First-principles data

At the PBEsol level, Hg₂GaAl (C2/m, #12) (remark: without LO-TO splitting) shows a highest-frequency Γ mode without LO–TO splitting of 232 cm⁻¹.

According to r²SCAN, Mn₃Ge (I4/mmm, #139) (biaxial ε∥ = -1%, (100) plane) (remark: not the ground state; without LO-TO splitting) has a highest-frequency Γ mode without LO–TO splitting of 282 cm⁻¹.

At the r²SCAN level, layered LiNbO₂ (biaxial ε∥ = -1%, (101̄0) plane) (remark: without LO-TO splitting) shows a highest-frequency Γ mode without LO–TO splitting of 724 cm⁻¹.

According to r²SCAN, B1 ZrC (+3% (110) biaxial strain, out-of-plane dimension fixed) (remark: without LO-TO splitting) has a highest-frequency Γ mode without LO–TO splitting of 375 cm⁻¹. In experiments on unstrained ZrC (Fm-3m), the zone-centre TO phonon is 13 THz, or 434 cm⁻¹ (zone-centre optical mode, TO and LO not distinguished).

At the MACE-MPA-0 (machine-learned potential) level, Si₂SeS₂ (Cc, #9) (remark: without LO-TO splitting) shows a highest-frequency Γ mode without LO–TO splitting of 507 cm⁻¹.

According to HSE06, TaWMo₄ (Cmmm, #65) (biaxial ε∥ = -2%, (010) plane) (remark: without LO-TO splitting) has a highest-frequency Γ mode without LO–TO splitting of 296 cm⁻¹.

According to MACE-MPA-0 (machine-learned potential), InScCu₄ (F4̄3m, #216) (remark: without LO-TO splitting) has a highest-frequency Γ mode without LO–TO splitting of 276 cm⁻¹.

At the r2SCAN+D3(BJ)-ATM level, K2CdSnS4 (C2) (+1.6% uniaxial strain along [010]) (remark: without LO-TO splitting) shows a highest-frequency Γ mode without LO–TO splitting of 355 cm⁻¹.

According to r²SCAN, Cu₂SnTe₃ (Imm2, #44) (biaxial ε∥ = -1.6%, (001) plane) (remark: without LO-TO splitting) has a highest-frequency Γ mode without LO–TO splitting of 189 cm⁻¹.

At the PBEsol level, Cs₂KAlCl₆ (Fm3̄m, #225) (remark: without LO-TO splitting) shows a highest-frequency Γ mode without LO–TO splitting of 346 cm⁻¹.

According to N12, GaNbF₆ (Fm3̄m, #225) (remark: without LO-TO splitting) has a highest-frequency Γ mode without LO–TO splitting of 659 cm⁻¹.

At the r²SCAN level, TaNbCo6Al4 (I4/mmm) (remark: without LO-TO splitting) shows a highest-frequency Γ mode without LO–TO splitting of 411 cm⁻¹.